DFT results

tantalum monoarsenide (I4₁md); r²SCAN with spin-orbit coupling; absolute energy offset of the nearest Weyl/Dirac point from the Fermi energy in r²SCAN: 0.00 eV; momentum-space distance between the Weyl points closest to the Fermi energy, calculated with r2SCAN: 0.059 Å⁻¹